First-principles data

1. amorphous InGaZnO4 (a-InGaZnO4), O atom (bonded to 2 In, 1 Ga and 1 Zn; to 2 In and 1 Ga without the defect; 2.56 Å from the defect) at interstitial H (charge -1; as H on metal; nearest metals Ga at 1.6 Å, Ga at 2.1 Å, Zn at 3.3 Å, In at 3.3 Å and Ga at 3.3 Å): HSE06 on r2SCAN geometries (remark: such values missed their lab check; a learned potential made the glass; usually not the lowest form at this charge) ¹⁷O quadrupole coupling constant (C_Q) 4.55 MHz
2. gas-phase dissociative ionization e⁻ + InEt(hmds) → InEt + hmds⁺ (rearranged) + 2 e⁻, hmds: bis(trimethylsilyl)amido: PBE0-D3(BJ)//ωB97X-D3(BJ) (remark: not checked against measurements) thermochemical onset at 0 K 7.69 eV
3. NaCl-type Al0.83Sc0.17N with In substituting 4.17% of the cations, relaxed lattice parameters and positions (zero stress), one Al38Sc8In2N48 SQS, no configurational averaging: HSE06 on r2SCAN+rVV10 geometries (remark: this method missed its lab check) theoretical band gap (counting any defect levels) 3.50 eV
4. amorphous In-Ga oxide (In:Ga = 1:2), O vacancy (charge +1; the missing O was bonded to 1 In and 2 Ga; nearest metals Ga at 1.8 Å, Ga at 1.9 Å, In at 2.0 Å, Ga at 3.0 Å and Ga at 3.3 Å): hybrid DFT (HSE06) (remark: not checked against measurements; a learned potential made the glass) energy relative to the average of the two neighboring charge states (positive if this form is never stable) 0.63 eV